Computed values

* YbReMnSb2 (P3m1), +0.75% uniaxial strain along [0001]: PBE unit-cell parameter a 3.960 angstrom, unit-cell parameter c 8.500 angstrom, density ρ 9.460 g/cm³, mean nearest-neighbour distance 2.737 angstrom, shortest Sb–X distance (X in the first shell) 2.656 angstrom, maximum first-shell bond length around antimony 2.743 angstrom
* CrMoC2 (P63/mmc): PBEsol unit-cell parameter a 2.794 angstrom, unit-cell parameter c 10.86 angstrom, density ρ 7.777 g/cm³, mean nearest-neighbour distance 2.074 angstrom, shortest Cr–X distance (X in the first shell) 2.037 angstrom, maximum first-shell bond length around chromium 2.037 angstrom
* Hf2InLiO6 (R3), [0001] axis strained uniaxially by -1%: PBEsol unit-cell parameter a 5.386 angstrom, unit-cell parameter c 14.29 angstrom, density ρ 7.974 g/cm³, mean nearest-neighbour distance 2.042 angstrom, shortest O–X distance (X in the first shell) 2.018 angstrom, maximum first-shell bond length around oxygen 2.240 angstrom
* MoSSe (Cm), (100) plane strained biaxially by -3.6%: PBE+D3(BJ) unit-cell parameter a 25.77 angstrom, lattice constant b 3.096 angstrom, unit-cell parameter c 5.359 angstrom, density ρ 6.564 g/cm³, mean nearest-neighbour distance 2.420 angstrom, shortest Mo–X distance (X in the first shell) 2.372 angstrom
* MnGaSr2O5F (Pmmm): PBEsol (remark: not the ground state) unit-cell parameter a 3.796 angstrom, lattice constant b 3.890 angstrom, unit-cell parameter c 7.668 angstrom, density ρ 5.849 g/cm³, mean nearest-neighbour distance 2.046 angstrom
* Nb4C3Hf (P63/mmc): PBEsol unit-cell parameter a 3.123 angstrom, unit-cell parameter c 25.37 angstrom, density ρ 9.085 g/cm³, mean nearest-neighbour distance 2.302 angstrom, shortest Nb–X distance (X in the first shell) 2.156 angstrom, maximum first-shell bond length around niobium 2.234 angstrom
* ZrHfSr2N4 (C2/m), [100] axis strained uniaxially by +1.5%: PBEsol unit-cell parameter a 12.07 angstrom, lattice constant b 3.324 angstrom, unit-cell parameter c 5.765 angstrom, density ρ 7.293 g/cm³, mean nearest-neighbour distance 2.338 angstrom, shortest Hf–X distance (X in the first shell) 2.243 angstrom
* GeSi4 (R3m), +3% uniaxial strain along [11-20]: PBEsol unit-cell parameter a 3.878 angstrom, unit-cell parameter c 47.14 angstrom, density ρ 2.947 g/cm³, mean nearest-neighbour distance 2.360 angstrom, shortest Si–X distance (X in the first shell) 2.348 angstrom, maximum first-shell bond length around silicon 2.406 angstrom
* Ga4SeS3 (P3m1): PBE+D3(BJ) unit-cell parameter a 3.649 angstrom, unit-cell parameter c 15.58 angstrom, density ρ 4.196 g/cm³, mean nearest-neighbour distance 2.387 angstrom, shortest Ga–X distance (X in the first shell) 2.366 angstrom, maximum first-shell bond length around gallium 2.457 angstrom
* NbLiO3 (C2/m), (001) plane strained biaxially by +1%: PBEsol unit-cell parameter a 5.071 angstrom, lattice constant b 9.713 angstrom, unit-cell parameter c 5.045 angstrom, density ρ 4.029 g/cm³, mean nearest-neighbour distance 1.967 angstrom, shortest O–X distance (X in the first shell) 1.943 angstrom [measured: unstrained NbLiO3 (R3c): density = 4.7 g/cm³ (single crystal, Li-deficient)]
* ZrVS2Se2 (P-3m1), (0001) plane strained biaxially by -1.5%: PBE+D3(BJ) unit-cell parameter a 3.438 angstrom, unit-cell parameter c 11.46 angstrom, density ρ 5.156 g/cm³, mean nearest-neighbour distance 2.520 angstrom, shortest V–X distance (X in the first shell) 2.397 angstrom, maximum first-shell bond length around vanadium 2.397 angstrom
* PbV3CdO9 (Cc): PBE+U unit-cell parameter a 7.514 angstrom, lattice constant b 17.12 angstrom, unit-cell parameter c 7.061 angstrom, conventional unit cell angle β 121.7 degrees
* NiAs-type MoN: PBE unit-cell parameter a 2.862 angstrom, unit-cell parameter c 5.685 angstrom, density ρ 9.057 g/cm³, mean nearest-neighbour distance 2.179 angstrom, shortest N–X distance (X in the first shell) 2.179 angstrom, maximum first-shell bond length around nitrogen 2.179 angstrom [measured: MoN (phase not stated): density = 9180 kg/m³, or 9.18 g/cm³]
* PtIrSi2 (P21/m), (001) plane strained biaxially by -0.75%: PBE unit-cell parameter a 5.432 angstrom, lattice constant b 3.553 angstrom, unit-cell parameter c 6.134 angstrom, density ρ 12.44 g/cm³, mean nearest-neighbour distance 2.420 angstrom, shortest Ir–X distance (X in the first shell) 2.407 angstrom
* In2ZnAg2S5 (P3m1), (0001) plane strained biaxially by +1.5%: PBE+D3(BJ) unit-cell parameter a 4.021 angstrom, unit-cell parameter c 35.28 angstrom, density ρ 4.512 g/cm³, mean nearest-neighbour distance 2.427 angstrom, shortest Ag–X distance (X in the first shell) 2.382 angstrom, maximum first-shell bond length around silver 2.633 angstrom
* In4TeSe2S (P3m1), P3m1 ordering, 0% unlike pairs: PBE+D3(BJ) unit-cell parameter a 4.065 angstrom, unit-cell parameter c 16.77 angstrom, density ρ 5.376 g/cm³, mean nearest-neighbour distance 2.677 angstrom